Simulation summary

Task: estimate the PBEsol+DMFT at 600 K result for Mg3MnO4 [R-3m] (double counting: following, kelvin: 600).
Answer: minimum of the magnetic-ion character at the VBM and at the CBM (DMFT, 0 if gapless or if the gap is set by a wide band) 0.0 % and DMFT average long-lived local moment per Mn atom 4.8 Bohr magnetons

Q: What does r²SCAN give for the (121) Cu2Y surface [Imma]?
A: The specific surface energy is 1.2 J m-2.

Task: estimate the r²SCAN result for Cu(NO3)2 [C2/c].
Answer: maximum local magnetic moment 0.64 Bohr magnetons, magnetization 0.00 T and energy change from FM to the most stable non-FM ordering -37 meV per magnetic atom

Task: estimate the r2SCAN+rVV10 result for W2Mo3S10 [Cm].
Answer: net magnetic moment μ 0.0 Bohr magnetons per atom

Task: estimate the r²SCAN result for zirconium nitride iodide [P-3m1].
Answer: volume 22 Å³/atom

Q: What does r2SCAN+rVV10 give for xenotime-type europium arsenate?
A: The computed direct gap E_g^dir is 0.53 eV.

Task: estimate the r²SCAN result for RhCr2S4 [Fd-3m].
Answer: net magnetic moment μ 0.5 Bohr magnetons per atom

Q: What does r2SCAN+U give for CaNiSe2O6 [C2/c]?
A: The ρ_calc is 3.96 g/cm^3 and the energy relative to competing phases is 7 meV per atom.

Task: estimate the HSE06 result for tin monoxide [Pmn21].
Answer: computed direct gap E_g^dir 2.77 eV
Experiment gives SnO (P4/nmm) a smallest direct gap of 2.27 eV.

Q: What does PBEsol, fully quasi-harmonic give for LiScS2 [R-3m]?
A: The average linear CTE at 300 K from full quasi-harmonic PBEsol calculations is 22.2 10⁻⁶/K.

Q: What does PBEsol+DMFT at 1200 K, paramagnetic give for CrY3O6 [R3] (double counting: following, kelvin: 1200)?
A: The energy gap from paramagnetic DMFT is 3.4 eV, the largest persistent on-site moment along one axis in the paramagnetic DMFT solution is 2.9 Bohr magnetons and the highest DMFT-calculated instantaneous local moment along the quantization axis is 3.08 Bohr magnetons.

Q: What does r²SCAN give for OsCs2O4F2 [R3]?
A: The computed band gap is 2.1 eV.